We ran r²SCAN on S on a lattice site next to interstitial F in diamond-cubic germanium (at the measured lattice, charge +1, C3v symmetry, atom: the defect's F, with 1 Ge as neighbours) (remark: the cell may be too small) and found that its single-atom spring constant k_max along the stiffest direction with all other atoms clamped is 13.3 eV/Å², its self-force constant along the middle principal axis with the rest of the lattice frozen is 3.98 eV/Å² and its smallest eigenvalue of the on-site force-constant matrix with all other atoms held fixed is 3.92 eV/Å².